DFT results

According to r2SCAN, a (001)-oriented Ba6OSi2 surface in P2_1/c, #14 (top layer half a layer of O, then 2 Ba, from the bulk band edges) has an electron affinity of 2.01 eV.